Calculated properties

r2SCAN meta-GGA gives Au5Ga2Sn2 (C2/m) a lightness in the CIE L*a*b* color space of 87, a CIELAB a* of 2, a CIELAB b* of 3 and a C* value in CIELAB color space of 3.

r2SCAN meta-GGA predicts that monoclinic Mg4PdSb (C2/c) has a lightness in the CIE L*a*b* color space of 82, a CIELAB a* of 1, a CIELAB b* of 0.00 and a C* value in CIELAB color space of 1.

r2SCAN meta-GGA predicts that tetragonal CFeNi2Zn (P4/mmm) has a lightness in the CIE L*a*b* color space of 74, a CIELAB a* of 6, a CIELAB b* of 5 and a C* value in CIELAB color space of 7.

r2SCAN meta-GGA gives tetragonal Mg2Ni2Zn (P4/mbm) a lightness in the CIE L*a*b* color space of 80, a CIELAB a* of -3, a CIELAB b* of 8 and a C* value in CIELAB color space of 8.